Calculated properties

## C14H4S12 in P-1
r²SCAN+D3(BJ) results
a: 6.161 Å
lattice constant b: 6.380 Å
unit cell dimension c: 12.20 Å
crystallographic density D_x: 2.035 g/cm3
average nearest-neighbor distance: 1.437 Å
shortest H nearest-neighbour distance: 1.083 Å